First-principles data

Crystal, Symmetry, System, Theory, Remark, Result
Ga6CuPd5, "Cmmm, orthorhombic", -, DFT-HSE06, doubtful: it includes the strain energy of another functional's geometry, formation energy -0.63 eV per atom
ordered In0.25Al0.75P0.25As0.75, "Pm, monoclinic", "neutral phosphorus interstitial, pure-element reservoirs, 32-atom supercell", r2SCAN+rVV10, doubtful: it includes the strain energy of another functional's geometry, formation energy 3.07 eV
InZn2Mg3, "P4/mmm, tetragonal", -, LDA (VWN), -, density of states within about 0.2 eV of the Fermi level 0.339 states/eV per atom
Sc3CoIn2, P4/mmm, -, optB88-vdW, -, calculated band gap 0.00 eV
Pt2FeTa(100) surface, "I4/mmm, tetragonal", 3.8 Å thin film, HISS, doubtful, spin polarisation near the Fermi level -6.98 %
Ca3Mg8La, R3m, -, DFT-HSE06, -, density of states within about 0.4 eV of the Fermi level 0.601 states/eV per atom
ordered BaMg0.75Zn0.25Ge, "Imm2, orthorhombic", -, SevenNet-0 (machine-learned potential), -, highest zone-centre vibration of the computed cell 231.5 cm⁻¹; energy of mixing from BaZnGe and BaMgGe in the P63/mmc structure 2.993 meV/atom
VPO5, -, "neutral vacant vanadium site in a sheet, calculated in a cell of 28 atoms", DFT-HSE06, doubtful, electron affinity 7.16 eV
TiZr2Se3Te3, "Cm, monoclinic", -, rVV10, -, formation energy -0.99 eV per atom
Pb3SnS4, P21/m, "(010) surface, 10.3 Å film", DFT-r2SCAN, -, surface energy 0.35 J/m²
Ru3V2Ge2(11-20) surface, "R3m, rhombohedral", 8.3 Å thin film, HISS, doubtful, calculated band gap 0.32 eV
ordered InSb2O4Br0.5Cl0.5, "I4/mmm, tetragonal", -, DFT-PBEsol, -, electron effective mass 0.25 electron masses